We ran LDA on Be₃ZnTe₃S in No. 160 (remark: doubtful: it includes the strain energy of another functional's geometry) and found that its energy of mixing from Be3ZnTe4 and Be3ZnS4 in the P-43m structure is 59.19 meV/atom.